Simulation summary

Q: What does HSE06 give for CsBaP (space group No. 129)?
A: The calculated energy gap is 1.75 eV.

Task: estimate the r²SCAN result for a (100)-oriented surface of CaZnAlSbO<sub>6</sub> (space group No. 86).
Answer: surface energy 1.54 J/m²